Q: What does DD-r2SCAN give for Fe at an interstitial site (Fe_i) in corundum (alumina) (ground-state structure at each charge state q) (remark: the spin is unsure; not checked against measurements)?
A: The (3+/2+) level relative to the valence band maximum is 2.71 eV, the pressure derivative of the (+3/+2) level position above the valence-band maximum is -15 meV/GPa and the pressure coefficient of the (+3/+2) transition level relative to the conduction band, as depth below the CBM is 66 meV/GPa.

Task: estimate the DFT-r2SCAN result for an O atom (bonded to 1 Ga and 3 Zn; 3.59 Å from the defect) at an O vacancy (charge 0; the missing O was bonded to 2 Ga and 1 Zn; nearest metals Ga at 1.7 Å, Zn at 1.9 Å, Ga at 2.9 Å, Ga at 3.0 Å and Ga at 3.6 Å) in amorphous Ga-Zn-O with Ga:Zn = 1:1 (remark: not checked against measurements; a learned potential made the glass; includes a lasting rearrangement of the glass; with the core hole its sign may differ).
Answer: O 1s BE shift (initial state only) vs. mean O BE of the defect-free film 0.78 eV and ΔEB(O 1s, initial state) with respect to the same site in the defect-free cell 0.18 eV